We ran LDA on a sheet of CaMnCl4 and found that its calculated largest spacing between adjacent energy levels near the Fermi level is 2.250 eV and its calculated energy separation between the highest filled and lowest empty states is 2.250 eV.
We ran TM on YAu (space group Cmcm, #63) and found that its N(E) within ~0.2 eV of E<sub>F</sub> is 0.776 states/eV per atom and its ⟨v<sub>F</sub>⟩ is 3.624 10⁵ m/s.
When F substituting for O in Rb2BaO2 (space group C2/m) (1 in 14) is calculated with r²SCAN (remark: doubtful), the total magnetic moment per cell is 0.000 μ_B and the max. atomic spin moment m<sub>s</sub> is 0.002 μ_B.
We ran r²SCAN on the (010) surface plane of La<sub>2</sub>AlSi (space group Amm2, #38) (film thickness 6.7 Å) and found that its workfunction is 3.21 eV.
We ran PBEsol on CaRh2GaGe (space group P4/nmm) and found that its volume is 17.6 A^3/atom.
When a neutral aluminum monovacancy (V<sub>Al</sub>) in chalcopyrite silver thioaluminate (simulation box of 40 atoms) is calculated with LDA (remark: doubtful), the total magnetic moment per cell is 0.248 μ_B and the max. atomic spin moment m<sub>s</sub> is 0.016 μ_B.
We ran r²SCAN on the (100) surface of ScZrTiAl (space group P4/nmm) (10.4 Å film) and found that its mean nearest-neighbour (NN) spacing is 2.863 Å, its film thickness measured between the outermost atomic centers is 8.818 Å and its min. internuclear distance is 2.686 Å.
When Na substituting for Sr in SrCa2Cu2 (space group P4/mbm) (1 in 6) is calculated with r2SCAN+D4, the energy of substitution is 0.15 eV.
When the (0001) surface of TiIr3 (space group P63/mmc) (8.8 Å film) is calculated with r²SCAN, the workfunction is 4.94 eV.
We ran r2SCAN+D3(BJ) on an isolated sheet of ordered PtS<sub>0.75</sub>Se<sub>1.25</sub> (space group Cm, #8) (1 monolayer) and found that its E<sub>f</sub> is -0.36 eV/atom.
We ran BEEF-vdW on Rb<sub>10</sub>CuAuO<sub>4</sub>Te<sub>2</sub> (space group I4/mmm, #139) and found that its E<sub>f</sub> is -1.09 eV/atom.
We ran PET-OMat-S (machine-learned potential) on BeHgS<sub>2</sub> (space group Pmn2<sub>1</sub>, #31) and found that its VRH shear modulus G is 31.46 GPa, its VRH Young's modulus is 81.23 GPa, its Hill-averaged Poisson ratio is 0.291, its longitudinal sound velocity v<sub>l</sub> (polycrystalline) is 4.300 km/s, its aggregate shear-wave velocity V<sub>S</sub> is 2.334 km/s and its Θ<sub>D</sub> (elastic) is 287.2 K.
We ran PBEsol on the (001) surface plane of PdNi<sub>4</sub> (space group C2/m, #12) (film thickness 10.6 Å) and found that its N(E) within ~0.2 eV of E<sub>F</sub> is 1.731 states/eV per atom, its spin polarization P close to the Fermi level is -80.37 % and its max. atomic spin moment m<sub>s</sub> is 0.779 μ_B.
When magnesium on the platinum site (Mg<sub>Pt</sub>) in L12 PtCu<sub>3</sub> (site fraction 1/8) is calculated with PBEsol, the energy of substitution is 0.07 eV.
We ran HSE06 on a neutral Kr interstitial in CsCdTlCl6 (space group P312) (27-atom cell, from the pure elements) and found that its formation energy is 0.51 eV.
We ran HISS on Rb2RhCo2S4 (space group Fmmm) and found that its calculated energy gap is 2.30 eV.
We ran r²SCAN on Tl<sub>4</sub>InBr<sub>5</sub> (space group I4/m, #87) and found that its volume is 37.2 A^3/atom.
When magnesium on the hafnium site (Mg<sub>Hf</sub>) (4-fold site) in Hf<sub>3</sub>Ge<sub>2</sub> (space group P4/mbm, #127) (site fraction 1/18) is calculated with r²SCAN, the N(E) within ~0.4 eV of E<sub>F</sub> is 0.502 states/eV per atom.
When molybdenum on the manganese site (Mo<sub>Mn</sub>) in V<sub>2</sub>CrMn (space group P4/mmm, #123) (site fraction 1/8) is calculated with HSE12, the N(E) within ~0.4 eV of E<sub>F</sub> is 0.465 states/eV per atom.
When NbVO5 (space group P21/m) is calculated with r2SCAN+rVV10 (remark: doubtful), the m<sub>e</sub>* is 1.16 m_0.
When the (010) surface plane of Cu<sub>2</sub>AsSe<sub>2</sub>S (space group Cmc2<sub>1</sub>, #36) (film thickness 7.3 Å) is calculated with r²SCAN, the mean nearest-neighbour (NN) spacing is 2.256 Å, the film thickness measured between the outermost atomic centers is 4.983 Å and the min. internuclear distance is 2.191 Å.
We ran r2SCAN+D3(BJ) on an isolated sheet of Bi<sub>2</sub>In<sub>2</sub>Sb<sub>2</sub>Te<sub>9</sub> (space group C2/m, #12) (1 monolayer) and found that its E<sub>f</sub> is -0.20 eV/atom.
When a neutral uranium monovacancy (V<sub>U</sub>) in UPdIn (space group P31m, #157) (27-atom supercell, elemental reference states) is calculated with rVV10 (remark: doubtful: it includes the strain energy of another functional's geometry), the formation energy is 1.21 eV.
When neutral interstitial tin (Sn<sub>i</sub>) in NbSnPt<sub>2</sub>S<sub>8</sub> (space group C2/m, #12) (simulation box of 24 atoms) is calculated with r²SCAN (remark: doubtful: the average over energy may be far from the value at the Fermi level itself, and can even change the other way), the N(E) within ~0.4 eV of E<sub>F</sub> is 0.327 states/eV per atom.
We ran PBEsol on a neutral Sc-on-Si antisite (next to 6 Sc and 3 Zr) in ScZrSi (space group P-62m) (27-atom cell, from the pure elements) and found that its formation energy is 3.56 eV.
We ran PBEsol on CaTi<sub>2</sub>Ir<sub>2</sub> (space group I4/mmm, #139) and found that its volume is 19.0 A^3/atom.
When BaAg<sub>2</sub>VSe<sub>4</sub> (space group I222, #23) is calculated with r²SCAN, the magnetization M is 0.14 Bohr magnetons per atom.
As measured, BaTiO3 (P4mm) has a band gap of 3.3 eV (n-type). When Sr substituting for Ba in rhombohedral BaTiO3 (space group R3m) (1 in 7) is calculated with HSE06, the calculated largest spacing between adjacent energy levels near the Fermi level is 3.884 eV and the calculated energy separation between the highest filled and lowest empty states is 3.884 eV.
We ran HSE06 on Mg2SiGeO6 (space group C2/m) and found that its avg. distance from Si to its 6 NNs is 1.810 Å and its avg. distance from Ge to its 6 NNs is 1.889 Å.
We ran SevenNet-l3i5+D3(BJ) (machine-learned potential) on manganese on the zinc site (Mn<sub>Zn</sub>) in stannite CZGeSe (site fraction 1/4) and found that its energy of substitution is 0.25 eV.
When the (110) surface plane of Ra<sub>2</sub>TlTaO<sub>6</sub> (space group Fm-3m, #225) (film thickness 6.0 Å) is calculated with HSE06, the conduction band minimum below the vacuum level is 4.38 eV.
When the (110) surface of BeCdSe2 (space group Pmc21) (13.5 Å film) is calculated with HSE06, the surface energy is 0.27 J m-2.